We ran transition-state theory on r²SCAN+rVV10 (no better than guessing on published processes) on the initial uptake of tetrakis(dimethylamido)hafnium after the inhibitor hexamethyldisilazane (100 Pa; a layer with a one-molecule gap in each cell wherever it stays) on clean W(110) compared with amorphous HfO2 with an OH density of 6.7 nm⁻² (precursor at 10 Pa) (remark: this method missed its lab check on sticking probabilities; first steps on ideal surfaces, not a film's selectivity; one patch of a glass that a learned potential made; this approach missed its lab check on selectivity) and found that its log10 of the relative uptake rate on W(110) versus HfO2 at 150 °C is 0.0, its log10 of the relative uptake rate on W(110) versus HfO2 at 250 °C is 0.0 and its log10 of the relative uptake rate on W(110) versus HfO2 at 350 °C is -0.1.